DFT results

According to PBE, Ni<sub>3</sub>SO<sub>6</sub> (space group R3, no. 146) has a maximum spin magnetic moment on a single atom of 1.389 Bohr magnetons.

At the PBEsol level, a (100)-oriented slab of Sn<sub>2</sub>Zn<sub>2</sub>Ba (roughly 7 angstroms thick) shows a lattice parameter along the a axis of 4.723 Å, a b of 11.07 Å, an average nearest-neighbor distance ⟨d<sub>NN</sub>⟩ of 2.883 Å and a thickness between the outermost atoms of 5.104 Å.

According to PBE, a neutral interstitial Li atom in Bi<sub>3</sub>Ga<sub>2</sub>In (space group P3m1, no. 156) (24-atom host supercell, chemical potentials taken from the elemental phases) (remark: doubtful) has a ΔE<sub>f</sub> of -0.57 eV.

At the PBEsol level, AlInGa4As6 (space group Cm) shows a V/N of 23.5 Å³ per atom.

At the PBE level, Ge-site Sn in chalcopyrite CdGeAs<sub>2</sub> (1 in every 8 substituted) (remark: doubtful: it includes the strain energy of another functional's geometry) shows an energy of substitution of -0.04 eV.

According to PBEsol, Se-site P (next to 2 Mo and 1 W) in a sheet of MoWSe<sub>4</sub> (1 in every 24 substituted) (remark: doubtful) has an energy of substitution of 1.46 eV.

According to HSE06+D3(BJ), a (100)-oriented slab of Ga<sub>2</sub>O<sub>3</sub> (roughly 12 angstroms thick) has a calculated energy band gap of 4.05 eV.

According to PBE, the (100) surface of PdNiSi2 (space group Pmn21) (5.1 Å film) has an E<sub>surf</sub> of 1.41 J m-2.